Ca5Mo2N7 (calcium molybdenum nitride) in P-1 by hybrid DFT (HSE06) → calculated band-gap energy 2.20 eV
InPF6 in R-3m by hybrid DFT (HSE06) → calculated band-gap energy 5.69 eV
Cr5O12 (chromium oxide) in Pbcn by hybrid DFT (HSE06) → calculated band-gap energy 3.10 eV
MnInF4 (manganese indium fluoride) in P-1 by hybrid DFT (HSE06) → calculated band-gap energy 3.18 eV
K2(H6TeO6)(NO3)2·2H2O in P21/c by hybrid DFT (HSE06) → calculated band-gap energy 5.30 eV
Ca8Mg2Au in C2/m by DFT (r2SCAN) → calculated band-gap energy 0.00 eV
intermetallic Pd6Zn5Al in Immm by DFT (r2SCAN) → calculated band-gap energy 0.00 eV
Ba6Mn5O16 (barium manganese oxide) in Cmce by r2SCAN+U → calculated band-gap energy 2.49 eV
Mn11Ta4O21 (manganese tantalum oxide) in P-3c1 by hybrid DFT (HSE06) → calculated band-gap energy 3.78 eV
Mg2Pd3O8 (magnesium palladium oxide) in C2/m by hybrid DFT (HSE06) → calculated band-gap energy 2.71 eV
LaNi2Au3 in P6/mmm by hybrid DFT (HSE06) → calculated band-gap energy 0.00 eV
VPO4·2H2O in P2_1/c by hybrid DFT (HSE06) → calculated band-gap energy 3.11 eV
intermetallic BaIr2Sn2 in P4/nmm by hybrid DFT (HSE06) → calculated band-gap energy 0.00 eV
Cu2ZnSnTe2Se2 in C2 by hybrid DFT (HSE06) → calculated band-gap energy 0.60 eV
CsCuMnSe3 (cesium copper manganese selenide) in P2_1/m by hybrid DFT (HSE06) → calculated band-gap energy 0.00 eV
PdCr2Te6 in P-31m by hybrid DFT (HSE06) → calculated band-gap energy 0.00 eV
intermetallic Ta2NiRu in I4/mmm by DFT (r2SCAN) → calculated band-gap energy 0.00 eV
LiEu2AlSi2 in Ibam by DFT (r2SCAN) → calculated band-gap energy 0.00 eV
SrNpBr6 (strontium neptunium bromide) in R-3 by hybrid DFT (HSE06) → calculated band-gap energy 2.93 eV
Rb2PbPuBr8 (rubidium lead plutonium bromide) in P2/m by hybrid DFT (HSE06) → calculated band-gap energy 1.09 eV
Sr6Co3ScO12 (strontium cobalt scandium oxide) in P1 by r2SCAN+U → calculated band-gap energy 1.68 eV
Cs2GeP2 in Ibam by hybrid DFT (HSE06) → calculated band-gap energy 1.91 eV
AgCuO2 in P63/mmc by hybrid DFT (HSE06) → calculated band-gap energy 1.12 eV
K4MnS4 in P42/nmc by hybrid DFT (HSE06) → calculated band-gap energy 0.64 eV